r2SCAN run on Sr₂MgPd₃As₄ (space group P4̄m2) finished: modulus of elasticity in shear = 31.7 GPa, elastic modulus = 84.4 GPa, Poisson's ratio (μ) = 0.33, density ρ = 6.59 g/cm^3, K = 82.7 GPa, A_U = 0.24
r²SCAN+rVV10 run on C₅H₄BF₃N₂O₃ (space group Pca2₁) finished: average C Bader charge = 0.29 e, average H Bader charge = 0.19 e, average B Bader charge = 2.50 e, average O Bader charge = -0.59 e, average N Bader charge = -0.18 e, average F Bader charge = -0.86 e